DFT results

a lone Au atom adsorbed on Ti(0001) with both in-plane lattice constants expanded by 3% was studied in transition-state theory on PBEsol (remark: not checked against measurements), where its surface-diffusion hop rate per path, lowest-barrier direction, 25 °C equals 1.5e+10 s⁻¹ and its surface-diffusion hop rate per path, lowest-barrier direction, 100 °C equals 3.9e+10 s⁻¹.